Simulation summary

We ran PBEsol on HSE06 geometries on the (In_Ga + Be_Ga) complex in wurtzite GaN in P63mc (charge 0, spin 1/2, about C1 symmetry, nucleus: Ga with 4 N at 1.91 to 1.94 Å, 1.94 Å from the atom with the most spin) (remark: the isotropic part lacks core polarization) and found that its isotropic hf interaction constant a of ⁶⁹Ga is -71.8 MHz and its ⁶⁹Ga anisotropic hyperfine parameter b (A∥ = a + 2b) is -1.50 MHz.